Calculations on a (10-10) slab of Al3PAs2 (space group #186) (slab thickness = 3.4 Å) with HSE06 hybrid DFT yield a surface energy of 0.6 J/m2. With DFT (PBEsol), we obtain for the (10-10) surface of CoCuSn2 (space group P-3m1) (3.4 Å film) a surface energy of 1.2 J/m2. Calculations on the (11-20) surface of Y2SnN (space group R-3m) (3.5 Å film) with MACE-MPA-0 (machine-learned potential) yield a surface energy of 0.8 J/m2. With DFT (PBEsol), we obtain for a (001) slab of YTiF6 (space group #225) (slab thickness = 4.1 Å) a surface energy of 0.7 J/m2. With DFT (PBEsol), we obtain for a (10-10) slab of Sr6PtBi2 (space group #189) (slab thickness = 22.9 Å) a surface energy of 0.5 J/m2. Calculations on a (110) slab of Rb2Cd2SSe2 (space group #12) (slab thickness = 12.2 Å) with DFT-LDA (remark: doubtful: it includes the strain energy of another functional's geometry) yield a surface energy of 0.4 J/m2. With rev-vdW-DF2, we obtain for a (100) slab of TiBi2 (space group #70) (slab thickness = 5.7 Å) (remark: doubtful: it includes the strain energy of another functional's geometry) a surface energy of 0.7 J/m2. With r2SCAN meta-GGA, we obtain for the (110) surface of Ti3PN (space group Cmcm) (9.1 Å film) a surface energy of 2.4 J/m2. With r2SCAN meta-GGA, we obtain for the (100) surface of Na2CdSiSe4 (space group I-42m) (11.2 Å film) a surface energy of 0.2 J/m2. With MS-PBEl, we obtain for a (11-20) slab of Hf2Te3 (space group #148) (slab thickness = 10.3 Å) (remark: doubtful: it includes the strain energy of another functional's geometry) a surface energy of 0.5 J/m2. With DFT (PBEsol), we obtain for a (001) slab of Ti3SiC (space group #62) (slab thickness = 5.9 Å) a surface energy of 2.5 J/m2. With SevenNet-l3i5 (machine-learned potential), we obtain for a (100) slab of LaNiSiN (space group #129) (slab thickness = 7.6 Å) a surface energy of 0.9 J/m2.